Computed values

[r2SCAN] AlRhRuTa in I-4m2: product of resistivity and electron mean free path in the ab plane = 154.4 10⁻¹⁶ Ω m², (ρλ)_c = 5.686 10⁻¹⁶ Ω m²
[PBEsol] Mo2Si3V in Amm2: near-Fermi-level density of states (DOS, window half-width ≈ 0.2 eV) = 0.624 states/eV per atom
[r2SCAN] Mg4ZnCdS6 in C2/m: lowest optical-branch frequency at the BZ center (negative for an imaginary mode) = 63.15 cm⁻¹, mean electronic dielectric constant ε_∞ = 5.741, mean long-wavelength refractive index = 2.396
[r2SCAN+SOC] Al2BaC2 in P-3m1: calculated band gap E_g = 0.0 eV
[PBEsol] ordered Mg0.8Zn0.2O in I4/mmm, at 6 gigapascals (remark: without LO-TO splitting): ω_max(Γ) = 652 cm⁻¹
[PET-OMAD-S (machine-learned potential)] BaNiSn3 in I4mm, +1% biaxial strain in the (001) plane: volume per atom = 25 Å3/atom
[r2SCAN+SOC] Al3Si3Y2 in Pmmm: ΔH_f = -0.3 eV atom⁻¹
[WC] Ti2Se in P63/mmc, on the lattice of Hf2Se: near-Fermi-level density of states (DOS, window half-width ≈ 0.2 eV) = 0.836 states/eV per atom
[LDA] CdSTe3Zn3 in R3m: m_h* (harmonic average over directions) = 0.193 m_0, arithmetic mean of the Voigt and Reuss shear moduli = 23.76 GPa, VRH-averaged elastic modulus E = 62.64 GPa, elastic stiffness constant C11 = 93.07 GPa, elastic stiffness constant C12 = 39.24 GPa
[PBEsol] BiGe2Sr in P4/mmm: near-Fermi-level density of states (DOS, window half-width ≈ 0.2 eV) = 0.578 states/eV per atom
[WC] InNSc2 in R-3m: volume per atom = 17 Å3/atom
[HSE06] CdPbSb4Sn2 in I-4, +0.8% isotropic strain within the (001) plane: near-Fermi-level density of states (DOS, window half-width ≈ 0.2 eV) = 0.169 states/eV per atom, E(ε) − E(0) = 0.520 meV atom⁻¹, ⟨σ_∥⟩ (tension positive) = 0.272 GPa
[AM05] AlCaNi3Zn in P2/m: near-Fermi-level density of states (DOS, window half-width ≈ 0.2 eV) = 0.561 states/eV per atom
[HSE06] antiperovskite Co3InN: ΔH_f = 0.0 eV atom⁻¹
[PBEsol] Be in P63/mmc, +3.6% shear deformation between [0001] and [11-20]: near-Fermi-level density of states (DOS, window half-width ≈ 0.2 eV) = 0.070 states/eV per atom, direction-averaged ω_p = 5.770 eV, product of resistivity and electron mean free path, averaged over directions = 18.71 10⁻¹⁶ Ω m², E(ε) − E(0) = 5.517 meV atom⁻¹, shear stress τ = 6.210 GPa
[PBEsol] Nb2Ga3Pd3 in C222 (remark: doubtful: the cell and its end members may not have kept one structure): formation energy referenced to the I4/mmm phases of NbPd3 and NbGa3 = 86.38 meV atom⁻¹